{"compound": "barium hafnium oxide (Ba5Hf4O13)", "space_group": "I4/mmm", "system": "+1% uniaxial deformation along [001]", "method": "DFT (PBEsol)", "mean atomic volume [Å3/atom]": 15.0}
{"compound": "osmium oxide (Os9O10)", "space_group": "P-1", "system": "with the lattice vectors of Fe9O10", "method": "DFT (r2SCAN)", "electronic density of states near the Fermi level (within about 0.4 eV) [states/eV per atom]": 0.493}
{"compound": "β1-Cu3Al", "system": "(110) in-plane biaxial strain of +0.75%", "method": "WC", "electronic density of states near the Fermi level (within about 0.2 eV) [states/eV per atom]": 0.269, "average electron speed at the Fermi level [10⁵ m/s]": 11.71, "E_strained − E_unstrained [meV/atom]": 1.687, "avg. in-plane stress (+ = tension) [GPa]": 2.839}
{"compound": "CaGaAsO", "space_group": "P63mc", "method": "DFT (PBEsol)", "ε(0)": 14.5}
{"compound": "Ti-In-Ga compound Ti4InGa", "space_group": "C2/m", "method": "BLYP", "remark": "doubtful: the average over energy may be far from the value at the Fermi level itself, and can even change the other way", "electronic density of states near the Fermi level (within about 0.2 eV) [states/eV per atom]": 0.895}
{"compound": "Mg2CdS2Te", "space_group": "P3m1", "method": "SevenNet-0 (machine-learned potential)", "lowest zone-center optical phonon frequency (negative if imaginary) [cm-1]": 52.35}
{"compound": "MgHg4SeTe4", "space_group": "R3m", "method": "PBE0-1/3", "calculated bandgap [eV]": 1.03}
{"compound": "VPt3", "space_group": "Pm-3m", "system": "at 6 GPa", "method": "PBEsol+SOC", "electronic density of states near the Fermi level (within about 0.2 eV) [states/eV per atom]": 1.027, "highest spin magnetic moment among all atomic sites [μ_B]": 1.353, "max. abs. orbital moment on a single atom [μ_B]": 0.030, "expt.": "VPt3 (phase not stated) at ambient pressure: ordered moment = 1 μB (for V, 1.7 K, atomically ordered)"}
{"compound": "LaLuCl2Br4", "space_group": "C2", "method": "DFT-LDA", "remark": "doubtful: it includes the strain energy of another functional's geometry", "E_f [eV/atom]": -2.26}
{"compound": "Ti2MnFeIr2Al2", "space_group": "P-4m2", "method": "rVV10", "electronic density of states near the Fermi level (within about 0.2 eV) [states/eV per atom]": 0.581, "spin polarisation near the Fermi level [%]": -79.58, "Voigt–Reuss–Hill shear modulus [GPa]": 104.8, "aggregate Young's modulus Y (VRH) [GPa]": 268.7, "second-order elastic constant C11 [GPa]": 355.8, "second-order elastic constant C12 [GPa]": 115.8}
{"compound": "Cu3AsS3Se", "space_group": "Cm", "system": "(010) in-plane biaxial strain of -0.75%", "method": "DFT (r2SCAN)", "mean atomic volume [Å3/atom]": 18.7}
{"compound": "tetragonal MgF2", "system": "(001) in-plane biaxial strain of -1%", "method": "DFT (PBEsol)", "E_strained − E_unstrained [meV/atom]": 1.670, "avg. in-plane stress (+ = tension) [GPa]": -1.941}
{"compound": "KAgCl3", "space_group": "R-3c", "method": "DFT (r2SCAN)", "lattice parameter a [angstrom]": 7.160, "c [angstrom]": 17.27, "mass density [g cm⁻³]": 3.292, "average nearest-neighbor distance ⟨dNN⟩ [angstrom]": 2.684, "distance from silver to the closest atom in its first coordination shell [angstrom]": 2.538, "longest Ag bond length in the first coordination shell [angstrom]": 2.538}
{"compound": "tungsten molybdenum nitride (WMo3N4)", "space_group": "C2/m", "system": "+1% uniaxial deformation along [001]", "method": "DFT (r2SCAN)", "calculated bandgap [eV]": 0.00}
{"compound": "LiNbO3-type TiMnO3", "system": "(0001)-plane biaxial strain: -2.4%, cell clamped out of plane", "method": "DFT (r2SCAN)", "net spin moment [Bohr magnetons per atom]": 0.00}
{"compound": "BaAs", "space_group": "P-6m2", "method": "DFT (PBEsol)", "B0 [GPa]": 36}
{"compound": "nickel zinc nitride (Ni6Zn2N)", "space_group": "P4/mmm", "method": "optB86b-vdW", "electronic density of states near the Fermi level (within about 0.2 eV) [states/eV per atom]": 0.732}
{"compound": "W3TiC2Ge2", "space_group": "P3m1", "method": "DFT (PBEsol)", "remark": "without LO-TO splitting", "ω_max(Γ) [cm-1]": 683}
{"compound": "Ga2TeSe", "space_group": "P-3m1", "system": "P-3m1-ordered, unlike-pair fraction 17%", "method": "r2SCAN+D3(BJ)", "mh* (harmonic average over directions) [m0]": 0.224, "energy relative to the ordered P63mc structure [meV/atom]": 0.023}
{"compound": "silver lithium molybdenum oxide (Ag2Li2MoO4)", "space_group": "C2/m", "system": "with the lattice vectors of Na2Li2MoO4", "method": "PBEsol+DMFT", "maximum PM-phase persistent d-shell moment [μ_B]": 0.912, "largest instantaneous d-shell magnetic moment [μ_B]": 1.671, "effective mass enhancement": 3.353}
{"compound": "rhombohedral BiAlO3", "space_group": "R3c", "method": "DFT (PBEsol)", "Voigt–Reuss–Hill shear modulus [GPa]": 81.96, "aggregate Young's modulus Y (VRH) [GPa]": 206.1, "second-order elastic constant C11 [GPa]": 308.6, "second-order elastic constant C12 [GPa]": 121.9, "second-order elastic constant C13 [GPa]": 52.46, "second-order elastic constant C33 [GPa]": 232.8}
{"compound": "Zr2V2CN3", "space_group": "Cmmm", "method": "RPA@r2SCAN", "E_f [eV/atom]": -1.21}
{"compound": "cadmium tin selenide (CdSn3Se4)", "space_group": "R-3m", "system": "R3m-ordered, unlike-pair fraction 12%", "method": "DFT (r2SCAN)", "E_f [eV/atom]": -0.47}
{"compound": "Sn2Ge9Si5", "space_group": "R3m", "method": "DFT (r2SCAN)", "E_f [eV/atom]": 0.07}
{"compound": "PbHfSe3", "space_group": "Pm-3m", "method": "SevenNet-0 (machine-learned potential)", "remark": "without LO-TO splitting", "ω_max(Γ) [cm-1]": 203}
{"compound": "niobium cobalt nickel silicide (Nb3Co2NiSi3)", "space_group": "P3m1", "system": "+2% uniaxial deformation along [0001]", "method": "DFT-LDA", "calculated bandgap [eV]": 0.00}
{"compound": "Y-Fe-Bi compound Y6FeBi2", "space_group": "P-62m", "system": "with the lattice vectors of Y6FeSb2", "method": "HSE12", "electronic density of states near the Fermi level (within about 0.2 eV) [states/eV per atom]": 0.471, "spin polarisation near the Fermi level [%]": 60.26, "highest spin magnetic moment among all atomic sites [μ_B]": 2.968}
{"compound": "Ti4TaCrB4", "space_group": "P3m1", "system": "on the lattice of Ti4TaCrC4", "method": "DFT (PBEsol)", "average nearest-neighbor distance ⟨dNN⟩ [angstrom]": 2.103, "average nearest-neighbor distance at the 6-coordinate B site [angstrom]": 2.135}
{"compound": "Pd-Cu-Sn compound Pd2CuSn4", "space_group": "R-3m", "system": "(11-20) in-plane biaxial strain of +2%", "method": "DFT (PBEsol)", "calculated bandgap [eV]": 0.00}
{"compound": "Cl", "space_group": "C2/m", "method": "DD-RSH-CAM", "calculated bandgap [eV]": 6.19}
{"compound": "zirconium titanium antimonide (Zr3TiSb4)", "space_group": "P-6m2", "system": "P-6m2-ordered, unlike-pair fraction 50%", "method": "DFT (r2SCAN)", "mass density [g cm⁻³]": 6.950, "average nearest-neighbor distance ⟨dNN⟩ [angstrom]": 2.850, "lattice parameter a [angstrom]": 4.082, "c [angstrom]": 26.78}
{"compound": "Ge3Si", "space_group": "Imm2", "method": "OFR2", "calculated bandgap [eV]": 0.30}